Calculated properties

According to r²SCAN, Ir5Mo4V (P4/mmm, #123) has a plasma energy ħω_p of 6.94 eV, a v_F,rms of 6.75 ×10⁵ m/s, a ρλ of 7.45 ×10⁻¹⁶ Ω m², a minimum plasma energy ħω_p of 5.47 eV, a ħω_p (max) of 7.57 eV and a figure of merit ρλ along the optimal transport axis of 6.10 ×10⁻¹⁶ Ω m².

According to r²SCAN, CuRh2Mg3 (Cmmm, #65) has a G-modulus of 60.2 GPa, a Young's modulus (Y) of 153 GPa, a Poisson coefficient of 0.27, a ρ_calc of 6.41 g/cc, a modulus of hydrostatic compression of 111 GPa and a universal anisotropy index A^U of 0.44.

According to r²SCAN, La3Sr3Si4 (Amm2, #38) has a G-modulus of 32.0 GPa, a Young's modulus (Y) of 78.4 GPa, a Poisson coefficient of 0.23, a ρ_calc of 4.42 g/cc, a modulus of hydrostatic compression of 47.7 GPa and a universal anisotropy index A^U of 0.08.

At the r2SCAN+rVV10 level, C18H12F3NO3 (P-1, #2) shows a m_h* (10° from b) of 12 m_e and a valence-band hole effective mass at an angle of 22° to the reciprocal axis a* of 35 m_e.

According to r²SCAN, ScB4 (P4/mbm, #127) has a plasma energy ħω_p of 3.27 eV, a v_F,rms of 5.78 ×10⁵ m/s, a ρλ of 28.0 ×10⁻¹⁶ Ω m², a minimum plasma energy ħω_p of 2.77 eV, a ħω_p (max) of 4.08 eV and a figure of merit ρλ along the optimal transport axis of 18.3 ×10⁻¹⁶ Ω m².

At the r²SCAN level, NbNi2B2 (Cmc21) shows a CIELAB lightness L* of 78, a CIELAB a* of 1, a CIE b* of 4 and a colour coordinate C* (CIELAB) of 4.

According to r2SCAN+rVV10, Ag2KBr3 (Pmmn, #59) has a DOS effective mass m_d* of the conduction band of 0.32 m_e, an electron effective density of states (Nc) at 300 K of 4.5e+18 cm^-3, an energy separation to the next conduction band of 1.02 eV, a hole effective mass m_p* of 1.5 m_e, a density of states effective mass of holes of 6.7 m_e and a hole effective density of states (Nv) at 300 K of 4.4e+20 cm^-3.

At the r²SCAN level, the 193Ir Mössbauer spectrum of MoCr4Ir (F-43m) shows a δ(Ir) relative to metallic Ir of 0.74 mm/s.